Calculated properties

TaRh$_{2}$ (001) (space group Cmcm, no. 63), 7.8 Å film by HISS → calculated band gap 0.00 eV
CdHgZn$_{2}$S$_{4}$ (space group I$\bar{4}$, no. 82) by AK13 → calculated widest gap near the Fermi level 2.280 eV, calculated gap between filled and empty levels 2.280 eV
NbMo$_{3}$Se$_{6}$Te$_{2}$ (space group P3m1, no. 156) by optB88-vdW → density of states within about 0.4 eV of the Fermi level 0.262 states/eV per atom
Ti$_{2}$CAs (11$\bar{2}$0) (space group R$\bar{3}$m, no. 166), 4.8 Å film by HSE06 hybrid DFT (remark: doubtful: it includes the strain energy of another functional's geometry) → surface energy 2.10 J/m2
Ni$_{3}$CuAl$_{4}$ (space group Im$\bar{3}$m, no. 229), neutral vacant Al site, 32-atom cell by HSE06 hybrid DFT → density of states within about 0.4 eV of the Fermi level 0.268 states/eV per atom
BaMgS$_{2}$ (space group Pmmn, no. 59) by WC → calculated smallest direct gap 2.160 eV
Ti$_{2}$InN MAX phase, In-site Sn, 1 in 8 by r2SCAN-L (remark: doubtful: it includes the strain energy of another functional's geometry) → substitution energy 0.08 eV
δ-Pd$_{2}$Al$_{3}$ by r2SCAN+rVV10 → density of states within about 0.2 eV of the Fermi level 0.212 states/eV per atom
MnPtRhPd$_{6}$ (space group Cm, no. 8) by HISS (remark: not the ground state) → density of states within about 0.4 eV of the Fermi level 0.358 states/eV per atom, spin polarisation near the Fermi level -48.74 %, largest spin moment on one atom 4.444 μB
Ir$_{3}$Rh (100) (space group I4/mmm, no. 139), 9.5 Å film by BEEF-vdW → density of states within about 0.2 eV of the Fermi level 1.197 states/eV per atom
FrMnBr$_{3}$ (10$\bar{1}$0) (space group P6$_{3}$/mmc, no. 194), 19.8 Å film by HSE12s (remark: not the ground state) → ionization energy 6.16 eV
ordered BaSb$_{0.5}$As$_{0.5}$ (space group Cm, no. 8) by r2SCAN meta-GGA → volume 37.1 Å³/atom